First-principles data

r²SCAN+rVV10 run on NaLiAl₂Te₄ [I-42m], face: (0 0 1) (remark: with most of the surface rearranged) finished: share of the equilibrium shape on {001} = 17 %
r²SCAN+rVV10 run on LiPdH [P4/mmm], face: (0 0 1) (remark: with most of the surface rearranged) finished: share of the equilibrium shape on {001} = 10 %
r²SCAN+rVV10 run on LiBaCuSnS₄ [I-4], face: (0 0 1) (remark: with most of the surface rearranged) finished: share of the equilibrium shape on {001} = 15 %
r²SCAN+rVV10 run on HgInP₂ [P-4m2], face: (0 0 1) finished: share of the equilibrium shape on {001} = 0.0 %